Simulation summary

Within r2SCAN+rVV10, defect chalcopyrite HgGa2Te4 [I-4] (at 300 K) is found to have a lattice thermal conductivity along the a axis within a single 100 nm grain of 1.1 W/m-K, a b-axis lattice thermal conductivity of a single 100 nm grain of 1.1 W/m-K and an intragranular κ_lat along the c axis (grain size 100 nm) of 1.0 W/m-K. Within r2SCAN + spin-orbit coupling, p-type carriers in BaZn2Si2O7 [Cmcm, orthorhombic] is found to have a Seebeck coefficient (1e+18 cm⁻³ doping, 600 K) of 720 μV/K, a Seebeck coefficient (1e+19 cm⁻³ doping, 600 K) of 522 μV/K, a Seebeck coefficient (1e+20 cm⁻³ doping, 600 K) of 325 μV/K and a Seebeck coefficient (1e+21 cm⁻³ doping, 600 K) of 137 μV/K. Within r2SCAN + spin-orbit coupling, p-type carriers in MgHg3S4 [P-43m, cubic] (remark: The undoped crystal's own electrons and holes change the coefficient by 10 μV/K or more up to 10¹⁹ per cm³ at 900 K, and the second set's often at heavier doping and lower temperature too. Those values hang on the gap, and on giving electrons and holes the same relaxation time. r2SCAN usually makes a gap too narrow. HSE06 gives these bands a gap of 1.36 eV) is found to have a Seebeck coefficient (1e+18 cm⁻³ doping, 900 K) of 177 μV/K, a Seebeck coefficient (1e+19 cm⁻³ doping, 900 K) of 548 μV/K, a Seebeck coefficient (1e+20 cm⁻³ doping, 900 K) of 364 μV/K and a Seebeck coefficient (1e+21 cm⁻³ doping, 900 K) of 175 μV/K. Within r2SCAN+rVV10 and r2SCAN, BaSrAuAs [F-43m] is found to have a dominant Raman mode frequency of 115 1/cm, an integrated intensity of the strongest Raman line as a percentage of the total of 64, a Raman efficiency of the strongest peak of 3800 ×10⁻⁹ per cm per sr, a Raman efficiency summed over all modes of 6000 ×10⁻⁹ per cm per sr and a Tr(ε∞)/3 of 16.52. Within r2SCAN, chalcopyrite CuInS2 is found to have a thermal-expansion term (dE_g/dT)_TE at 300 K of -0.10 meV/K, a lattice expansion contribution to the zero-point renormalization of the band gap of -21 meV and an implicit (lattice dilation) shift of Eg at 300 K from its static-lattice value of -39 meV. Within r2SCAN, SrCu6P2 [P4/mmm, tetragonal] (remark: In frozen waves, with the same functional and other k-points, the mode nearest to the one at 267 cm⁻¹ lies at 254, so that frequency is doubtful) is found to have a frequency-pressure slope of the highest phonon mode of 4.5 cm-1/GPa, a Grüneisen parameter γi of the highest-wavenumber mode of 1.14, a minimum mode Grüneisen parameter for frequencies at or above 50 cm-1 of 0.74 and a B0 of 83 GPa. Ga2Al4O9 [P-3c1] was studied in r2SCAN, where its average on-site force constant of Ga equals 312 N/m, its average on-site force constant of Al equals 327 N/m and its average on-site force constant of O equals 283 N/m. CsAlO2 [Fd-3m] was studied in r2SCAN, where its upper limit of the phonon spectrum equals 930 1/cm, its highest long-wavelength LO phonon frequency ωLO equals 924 1/cm, its phonon band centre equals 349 1/cm, its TD derived from the average phonon frequency equals 670 K, its maximum phonon gap width Δω_max equals 258 1/cm and its zero-point energy (ZPE) equals 64.9 meV/atom.